Calculations on Co7Zn2 (C2/m) with r²SCAN yield a ΔEf of 0.04 eV per atom.
With r²SCAN, we obtain for the (213) surface of Pt2MnAl (I4/mmm) a work function Φ of 4.51 eV.